Computed values

Ta-for-Ti substitution at the (131) twin interface in TiSi2 with the C54 structure, ground-state site, one solute per 0.73 nm², lattice constants a < b < c by r²SCAN => smallest Ta-Si spacing around the Ta solute 2.58 angstrom, smallest Ta-Ti spacing around the Ta solute 3.15 angstrom, Bader charge on the Ta solute atom 0.89 e, Voronoi volume of the Ta solute 14.4 Å3